DFT results

formula & system & functional & r(Br-Ga) [Å] \\
\hline
gaseous gallium tribromide (GaBr3) & Br atom (bonded to Ga; one of 3 alike), isolated-molecule calculation & r²SCAN+rVV10 & 2.25 \\